crystal & space group & system & theory & remark & result \\
\hline
Ga$_{2}$Ca$_{3}$Ge$_{2}$ & No. 71 & (1 0 0) surface, 10.1 Å thick & GAM & doubtful: it includes the strain energy of another functional's geometry & E$_{surf}$ 0.80 J/m² \\
Heusler SnNiRh$_{2}$ & - & Pt replacing Ni (Pt$_{\mathrm{Ni}}$), site fraction 1/8 & DFT-r2SCAN & - & maximum local spin moment 1.026 μ_B \\